Calculated properties

Fe3Co2Al8 in I-43m by DFT-PBE => mean atomic volume 13.1 Å³/atom